Ru(0001), with a quarter layer of O in hcp hollows (2×2), C atom (bonded to H and 2 N) of intact adsorbed imidazole, coverage 0.99 per nm² / RPBE ΔSCF on r2SCAN+rVV10 geometries (remark: its lab check passed, but had no case like this) / BE(C 1s) relative to the Fermi edge with single-line experimental calibration 285.91 eV
cleavage of the Si–H bond in the silicon cluster model Si(SiH₃)₃–H by HCl in aqueous solution, 3 more waters included explicitly, 1 mol dm⁻³ etchant with its components already associated, proceeds directly with no adduct / r2SCAN-D4/SMD//B3LYP-D4 (remark: this method missed its lab check; the change with temperature is unreliable) / log10 of the Eyring rate constant per bond (s⁻¹) at 80 °C and 1 M preassociated etchant -2.5
amorphous InGaZnO₄ cooled from the melt at 3 K/ps, O atom (bonded to 2 In and 2 Zn; 3.41 Å from the defect) at interstitial H (charge +1; as a hydroxyl; nearest metals Zn at 2.4 Å, In at 2.6 Å, In at 2.7 Å, Zn at 2.9 Å and Zn at 3.0 Å) / LAK on r2SCAN geometries (remark: such values missed their lab check; a learned potential made the glass) / ¹⁷O quadrupole coupling C_Q (eQV_zz/h) 1.65 MHz
CsCl-type CuBe / r2SCAN (remark: not checked against measurements) / total Fermi surface area, summed over both spins 48.1 Å⁻² / ⟨vF⟩ 12.3 ×10⁵ m/s / N(EF) 0.233 states/(eV atom)
ethylcyclopentadienyl dissociation to cyclo[C(CHCH₃)CHCHCHCH] + H (all species adsorbed on Ni(111)) / optB88-vdW//rev-vdW-DF2 (remark: the same calculation in rev-vdW-DF2 missed its lab check) / reaction barrier measured from the adsorbed reactant 0.43 eV
gaseous MnH(CO)3, name: tricarbonylhydridomanganese / binary-encounter-Bethe (BEB) theory on Hartree-Fock orbitals with an ωB97M-V threshold (remark: not checked against measurements; Hartree-Fock's electronic state may differ from DFT's; a ground state's spin is unsure) / total electron impact ionisation cross-section at 50 eV 9.57 Å² / total electron impact ionisation cross-section at 70 eV 10.8 Å² / total electron impact ionisation cross-section at 100 eV 11.1 Å² / total electron impact ionisation cross-section at 200 eV 9.75 Å² / total electron impact ionisation cross-section at 500 eV 6.24 Å² / total electron impact ionisation cross-section at 1000 eV 3.93 Å²
NiAl [Pm3̄m, #221], substitutional Li impurity at the Al site / PBEsol on r2SCAN geometries (remark: not checked against measurements) / solution energy of Li relative to bulk Li and bulk Al 1.05 eV
polar orthorhombic HfO₂ (space group Pca2₁), epitaxial constraint: polar phase (101), biaxial strain -1%, orientation chosen by lowest energy for this phase / r2SCAN+rVV10 (remark: not checked against measurements) / energy relative to the polar orthorhombic Pca2_1 film 0.0 meV per formula unit
(Y + Mo)-doped rutile TiO₂ (8-f.u. cell, Ti sites substituted with 2 Y and 1 Mo), most stable configuration found, fully relaxed cell, orthorhombic Imm2, parent rutile axes with a ≤ b, monodomain, constant strain, T = 0 K / r2SCAN+rVV10 with PBEsol's Born charges and ε∞ (remark: this method missed its lab check; the cell is polar, so this may be a frozen ferroelectric's response; undoped rutile TiO2 comes out much too soft) / smallest principal component of the static permittivity tensor 16.7 / middle eigenvalue of the static dielectric tensor 33.2 / maximum principal static relative permittivity 64.9
Cu(C₂H₈N₂)₂⁺ (aq), distorted tetrahedral, singlet, ligand bound by 4 amine N; ligand, in any protonation state: ethylenediamine / B3LYP-D4/C-PCM with no outer waters / bond length r(N-H) at the H bearing the most positive charge 1.021 Å / vibrational zero-point energy 595.7 kJ mol⁻¹ / ligancy of Cu 4
the gas-phase dissociative electron attachment e⁻ + WHCl4 → WCl4⁻ + H / r2SCAN-D4//ωB97X-D3(BJ) (remark: not checked against measurements) / Eth (thermochemical, 0 K) -0.03 eV
the Σ39 (111) twist grain boundary in fcc Al / r2SCAN / nearest-neighbour Al–Al spacing (minimum) 2.65 Å
Rh(CH₂CHCHCH₂)* → Rh(CH₂CHCHCH)* + H* on Rh(111) / harmonic transition-state theory on r2SCAN+rVV10//rev-vdW-DF2 (remark: the same calculation in rev-vdW-DF2 missed its lab check on barriers; the slab's lower magnetic state isn't used) / log10 kf(200 °C) in s⁻¹ 10.0 / log10 kf(300 °C) in s⁻¹ 10.5 / log10 kf(400 °C) in s⁻¹ 10.8 / log10 of the reverse rate coefficient in s⁻¹ per surface site at 300 °C, for unit coverages of the reacting species 7.4
MgO [Fm3̄m, #225], Mg recoil, PKA coordinated by 6 O, 184-atom supercell, 0 K, recoil direction [0.39 -0.47 -1], 32° from the direction to a bonded neighbor, impact parameter 1.1 Å with the O atom 1.8 Å ahead, single trajectory, PKA energy 61.6 eV / r2SCAN (remark: not checked against measurements) / highest potential energy of any trajectory frame, referenced to the ideal crystal 44.43 eV
the gas-phase dissociation Ta(NtBu)(NH2)3⁻ → Ta(NtBu)(NH2)2 + NH2⁻ / ωB97M-V//ωB97X-D3(BJ) (remark: not checked against measurements; the ion is at best metastable) / ΔE_diss(0 K) 3.42 eV
α-cristobalite SiO₂(101) slab terminated by 2.4 Me3SiO and 2.4 OH groups per nm² of surface, O atom (in C5H10O2; bonded to C, and to Si of the surface) of reacted tBuCOOH (turned into C6H13O2 (with CH3 from the slab, on Si)), surface coverage 0.61 nm⁻² / PBEsol ΔSCF on r2SCAN+rVV10 geometries (remark: not checked against measurements; one of several forms of this termination; other products may be lower) / core-level O 1s binding-energy shift (relative to O bonded to C in gaseous tBuCOOH) -0.87 eV
gaseous Mo(NtBu)2, name: bis(tert-butylimido)molybdenum / ωB97X-D3(BJ) (remark: a ground state's spin is unsure) / Hirshfeld charge on Mo 0.51 e / Hirshfeld charge on each tert-butylimido ligand -0.26 e / Mo Hirshfeld spin population 1.92 / Hirshfeld spin population on each tert-butylimido ligand 0.04
Si₀.₅Ge₀.₅(100)-(2×1), with one F on each dimer atom, etch step (*Ge)SiF3 + F(g) → *Ge• + SiF4(g) (F• breaking the last Si-Ge back bond, from the Si side; once the site has reacted with 2 F2), bonded neighbors of one Si in the initial state: F (1.56 Å), F (1.59 Å), F (1.59 Å), Ge (2.36 Å), lateral cell area 1.22 nm² / rev-vdW-DF2//r2SCAN+rVV10 (remark: not checked against measurements; one random arrangement of the alloy) / net reaction energy including product desorption, relative to the separated reactants -4.60 eV
ZnSe [F4̄3m, #216], coherent twin interface on the (111) plane, rotational twin, εzz = +3% (z normal to the twin plane), with the work term at that fixed stress included / HSE06 on r2SCAN geometries / electron potential-energy step across the fault, towards the cation face 0.007 eV
magnesium–xenon neutral-atom pair in isolation, interaction energy as a fraction of the bare internuclear repulsion, lowest state identified / scalar-relativistic r2SCAN (remark: not checked against measurements) / screening function at an interatomic distance of 0.2 Å 0.242 / screening function at an interatomic distance of 0.25 Å 0.187 / screening function at an interatomic distance of 0.3 Å 0.149 / screening function at an interatomic distance of 0.35 Å 0.121 / screening function at an interatomic distance of 0.4 Å 0.0980 / screening function at an interatomic distance of 0.45 Å 0.0799
Ti_4 on fully CH₃-terminated Si(111) (one CH₃ on each top Si atom), most favorable adsorption geometry found, cluster unreacted with the surface / HSE06+D3(BJ)//r2SCAN+rVV10 (remark: the same calculation in r2SCAN+rVV10 missed its lab check; a much lower form may have been missed; rests on an intact structure that is metastable against reacting with the surface; the program warned about an electronic state) / Eb/n relative to isolated gas-phase atoms (positive = bound) 1.62 eV / fragmentation energy, N → 2 + 2 atoms, both fragments adsorbed 0.20 eV
amorphous 3:2:1 indium-gallium-zinc oxide, O atom (neighbours Ga at 1.85 Å (which has 3 O), Zn at 1.92 Å (4 O), In at 2.13 Å (5 O); 3.26 Å from the defect) at an O vacancy holding two H (charge +1; as H2; the missing O was bonded to 2 In, 1 Ga and 1 Zn; nearest metals Ga at 2.0 Å, Zn at 2.6 Å, In at 2.8 Å, In at 3.1 Å and In at 3.6 Å) / LAK on r2SCAN geometries (remark: not checked against measurements; a learned potential made the glass; it may ionize in a larger cell; this form is never the stable one in HSE06) / ¹⁷O Fermi contact term -97.0 MHz / ¹⁷O hyperfine coupling Axx (smallest-magnitude principal value) -86.0 MHz / principal value of A(¹⁷O) with the second-largest magnitude -86.0 MHz / ¹⁷O hyperfine principal value (largest in magnitude) -117 MHz
(Re_MoV_Se) pair in suspended monolayer 2H-MoSe₂ / HSE06 (remark: a hybrid suits the metal reservoir poorly; not checked against measurements) / formation energy when neutral (from hcp Re, bcc Mo and solid Se) 3.83 eV
Ti(C₂H₅)Cl₃(a) + H(a) → TiCl₃(a) + C₂H₆(a) on Al₃Ti(110) (Al-terminated) / rev-vdW-DF2 / Ti-C separation at the saddle point for the dissociating bond 2.32 Å / C-H bond length in the transition state (forming bond) 1.58 Å / imaginary frequency of the transition state (magnitude, rigid slab) 749 cm⁻¹ / net QTAIM charge on the adsorbate in the transition state -1.64 e / ZPE difference between transition state and initial state -0.02 eV
F on O's site in amorphous In-Zn oxide (In:Zn = 2:1), at an O site originally bonded to In at 2.05 Å, In at 2.11 Å, In at 2.13 Å / HSE06 (remark: a learned potential made the glass; not checked against measurements; one site in one model) / E_CBM - E(-/+) -0.55 eV
the reaction cyclo[CCCHCHCHCH]* → CCHCHCHCHC* on Si-terminated TiSi(210) (axes b < c < a) / rev-vdW-DF2 (remark: not checked against measurements) / reaction energy at infinite separation of the adsorbed species -0.08 eV
6-cation-layer rutile (P42/mnm) TiO₂(100) slab in vacuum, 2×2 surface unit cell, area 54 Å², NH₃ adsorbed on both sides, 1 on each / r2SCAN+rVV10 (remark: not checked against measurements) / mean metal–ligand bond distance ⟨d⟩ in metal layer 1 numbered from the surface and averaged over the two faces 1.902 Å / mean metal–ligand bond distance ⟨d⟩ in metal layer 2 numbered from the surface and averaged over the two faces 1.940 Å / mean metal–ligand bond distance ⟨d⟩ in metal layer 3 numbered from the surface and averaged over the two faces 1.949 Å
YCu4Al8 [I4/mmm], r2SCAN structure / r2SCAN + spin-orbit coupling / ⟨vF⟩ 7.12 ×10⁵ m/s
CaCd₂ [P6₃/mmc, #194], r2SCAN-optimized geometry / HSE06 + Boltzmann transport with a constant mean free path (remark: the same calculation in r2SCAN missed its lab check) / Hall carrier density at 295 K from the absolute value of the average Hall coefficient 0.605 ×10²² cm⁻³ / carrier Hall mobility normalised to a mean free path of 1 nm at 295 K 5.39 cm2/V·s
gas-phase dissociation ZnH(OtBu)⁻ → ZnH⁻ + OtBu / ωB97M-V//ωB97X-D3(BJ) (remark: not checked against measurements; the ion is at best metastable) / ΔE_diss(0 K) 2.86 eV
otherwise clean silicon(001)-2×1 with one arsenic atom bonded to the first atom as its dimer partner, reaction H* + H* → H2(g) (recombinative desorption) at neighbouring atoms of two dimers in one row (Si-H and Si-H), surface cell area 2.36 nm² / rev-vdW-DF2//r2SCAN+rVV10 (remark: not checked against measurements; a bare dimer is flat rather than buckled in some state) / reaction energy ΔEr to the isolated products 1.86 eV / E_rxn, adsorbed final state, no desorption 1.99 eV
CH4 adsorbed on hydroxylated wurtzite ZnO(0001), with 5.6 bridging OH per nm², coverage 0.92 per nm², intact / rev-vdW-DF2//r2SCAN+rVV10 (remark: not checked against measurements; the slab has an unscreened polarization field) / ΔE_ads (negative means binding) -0.14 eV